{"formula": "ordered Cs0.5K0.5Au", "sg": "No. 123", "xc": "r²SCAN", "energy of mixing from CsAu and KAu in the Pm-3m structure [meV/atom]": 29.32}
{"formula": "ordered Cs0.75K0.25Au", "sg": "No. 229", "xc": "MS2", "energy of mixing from CsAu and KAu in the Pm-3m structure [meV/atom]": 17.33}
{"formula": "ordered Cs0.25K0.75Au", "sg": "No. 229", "xc": "r²SCAN", "energy of mixing from CsAu and KAu in the Pm-3m structure [meV/atom]": 24.66}